Computed values

Task: estimate the DFT-r2SCAN result for Cd2ZnI6 (cadmium zinc iodide) [#162].
Answer: volume 36.9 Å³/atom

Task: estimate the DFT-r2SCAN result for Al2SnO5 (aluminum tin oxide) [#8].
Answer: density 4.32 g/cm³, energy above competing phases 101 meV/atom and cohesive energy 5.73 eV/atom

Q: What does DFT-HSE06 give for ZnThN2 (zinc thorium nitride) [#166] (temperature: 300)?
A: The lattice thermal conductivity in its best direction at 300 K by the Boltzmann equation in HSE06 is 23.00 W/(m K), the mean lattice thermal conductivity with one isotope of each element at 300 K by the Boltzmann equation in HSE06 is 22.07 W/(m K), the share of the heat-carrying phonons' scattering that is by four-phonon collisions at 300 K by the Boltzmann equation in HSE06 is 7.2 %, the free path beyond which half of the heat is carried at 300 K by the Boltzmann equation in HSE06 is 145.5 nm, the lattice thermal conductivity along a at 300 K by the Boltzmann equation in HSE06 is 20.95 W/(m K) and the lattice thermal conductivity along b at 300 K by the Boltzmann equation in HSE06 is 20.95 W/(m K).

Q: What does DFT-r2SCAN give for the (2-1-13) surface of ScAl3O6 (scandium aluminum oxide) [#146]?
A: The surface energy is 1.87 J/m2.

Q: What does G₀W₀@r2SCAN (with r2SCAN's spin-orbit coupling added) give for MgAl2SiAs4 [#26]?
A: The theoretical least direct gap by G0W0 with spin-orbit coupling is 2.46 eV and the theoretical excess of the least direct gap over the band gap by G0W0 with spin-orbit coupling is 0.00 eV.

Task: estimate the DFT-r2SCAN result for the (101) surface of NiPtS2 (nickel platinum sulfide) [#84] (spin-restricted).
Answer: surface energy 0.92 J/m2

Q: What does PBE0 give for cubic double perovskite Sr2AlTaO6 (remark: without LO-TO splitting)?
A: The highest zone-center phonon is 880 cm-1.

Task: estimate the DFT-r2SCAN result for AlTi4N5 [I4/mmm].
Answer: density 5.16 g/cm³, energy above competing phases 89 meV/atom, cohesive energy 6.42 eV/atom and states at Fermi level 0.40 per eV per atom

Q: What does DFT-r2SCAN give for delafossite AgScO2 [R-3m]?
A: The shear modulus is 40 GPa and the Young's modulus is 109 GPa.

Q: What does DFT-HSE06 give for Cu2ZnHfTe4 [P-42m]?
A: The theoretical least direct gap is 2.39 eV, the theoretical band gap with spin-orbit coupling is 2.19 eV, the density is 6.30 g/cm³ and the energy above competing phases is 33 meV/atom.

Q: What does r2SCANh give for BaCu14O8 (barium copper oxide) [#152]?
A: The theoretical band gap is 1.88 eV.

Q: What does HSE06 with spin-orbit coupling give for SbAsTe2Se [R3m]?
A: The excess of the least direct gap over the band gap by HSE06 with spin-orbit coupling is 0.00 eV and the narrowing of HSE06's band gap by spin-orbit coupling is 0.34 eV.

Task: estimate the DD-r2SCANH with spin-orbit coupling result for K2ZnGeSe4 [#121].
Answer: excess of the least direct gap over the band gap by DD-r2SCANH 0.36 eV

Q: What does r2SCAN+rVV10 give for Cu2Bi4Te [C2/m]?
A: The density is 9.04 g/cm³, the cohesive energy is 2.99 eV/atom and the states at Fermi level is 0.15 per eV per atom.

Task: estimate the r2SCAN+DMFT at 600 K result for Cu3NiO6 (copper nickel oxide) [#65].
Answer: resistivity's change with a tenth of the assumed scattering rate 66 %

Task: estimate the r2SCAN+rVV10 result for AlSi4C4N [#160].
Answer: electron mass in the lightest direction 0.32 mₑ, electron mass in the heaviest direction 9.45 mₑ, electrons' distance to the next band at their edge 0.95 eV, electrons' least distance to the next band, among the states near their edge 0.85 eV, distance from the electrons' edge to the other spin's 0.00 eV and hole mass in the lightest direction 0.85 mₑ